Computed values

Q: What does PBE+D3(BJ) give for hexagonal MoTaS2Se2 (P-6m2, No. 187) (on the lattice of MoReS2Se2)?
A: The ⟨d_NN⟩ is 2.487 Å and the average nearest-neighbor distance at the 6-coordinate Ta site is 2.455 Å.

Task: estimate the r2SCAN result for orthorhombic Cd2ZnSe3 (Imm2, No. 44) (on the lattice of Cd2ZnS3).
Answer: ⟨d_NN⟩ 2.413 Å and average nearest-neighbor distance at the 4-coordinate Se site 2.476 Å

Task: estimate the PBE+D3(BJ) result for rhombohedral GaS (R-3m, No. 166) (+2.4% biaxial strain in the (0001) plane, other dimensions held).
Answer: ⟨d_NN⟩ 2.383 Å, shortest Ga nearest-neighbour distance 2.383 Å and longest Ga–X distance (X = first-shell neighbor) 2.455 Å

Q: What does PBEsol give for trigonal LiCaGaAs2 (P3m1, No. 156) (-3.6% biaxial strain in the (0001) plane, other dimensions held)?
A: The ⟨d_NN⟩ is 2.515 Å, the shortest Ca nearest-neighbour distance is 2.814 Å and the longest Ca–X distance (X = first-shell neighbor) is 3.310 Å.

Task: estimate the PBEsol result for rhombohedral NaLiNb2O6 (R3, No. 146) (+2% biaxial strain in the (0001) plane, other dimensions held).
Answer: ⟨d_NN⟩ 1.964 Å, shortest Na nearest-neighbour distance 2.378 Å and longest Na–X distance (X = first-shell neighbor) 2.530 Å

Q: What does PBE give for orthorhombic tridymite (SiO2) (C222_1, No. 20) (+2% uniaxial strain along [001], other dimensions held)?
A: The ⟨d_NN⟩ is 1.621 Å, the shortest Si nearest-neighbour distance is 1.618 Å and the longest Si–X distance (X = first-shell neighbor) is 1.626 Å.

Q: What does PBEsol give for tetragonal Ga2AlSb3 (I-4m2, No. 119)?
A: The ⟨d_NN⟩ is 2.653 Å, the a is 4.340 Å, the c is 18.37 Å and the average nearest-neighbor distance at the 4-coordinate Sb site is 2.655 Å.

Q: What does PBEsol give for trigonal TiCoNiSi6 (P3m1, No. 156) (+1.5% shear strain between [0001] and [11-20])?
A: The ⟨d_NN⟩ is 2.311 Å, the shortest Si nearest-neighbour distance is 2.251 Å and the longest Si–X distance (X = first-shell neighbor) is 2.870 Å.

Task: estimate the PBEsol result for cubic MnTe2 (Pa-3, No. 205).
Answer: ⟨d_NN⟩ 2.687 Å, a 6.530 Å and average nearest-neighbor distance at the 4-coordinate Te site 2.790 Å

Q: What does PBEsol give for a 2D sheet of TiSSe?
A: The ⟨d_NN⟩ is 2.443 Å, the thickness t measured between outermost atomic centres is 2.976 Å, the a is 3.410 Å and the average nearest-neighbor distance at the 6-coordinate Ti site is 2.470 Å.

Q: What does PBEsol give for ZrNb7 (P2/m) (-2.25% biaxial strain in the (100) plane, other dimensions held)?
A: The ⟨d_NN⟩ is 2.745 Å, the shortest Nb nearest-neighbour distance is 2.719 Å and the longest Nb–X distance (X = first-shell neighbor) is 3.301 Å.

Q: What does PBEsol give for trigonal Cu2InGaO4 (P-3m1, No. 164) (+2.4% uniaxial strain along [1-100], other dimensions held)?
A: The ⟨d_NN⟩ is 1.906 Å, the shortest O nearest-neighbour distance is 1.840 Å and the longest O–X distance (X = first-shell neighbor) is 2.094 Å.